Computed values

Ag3PSe4 in Pmn21, electrons | HSE06 + SOC | (S²σ/τ)_max at T = 300 K subject to abs(S) ≥ 100 μV/K: 1.7 ×10¹⁰ W/(m K² s) | (S²σ/τ)_max at T = 600 K subject to abs(S) ≥ 100 μV/K: 4.8 ×10¹⁰ W/(m K² s) | (S²σ/τ)_max at T = 900 K subject to abs(S) ≥ 100 μV/K: 18 ×10¹⁰ W/(m K² s)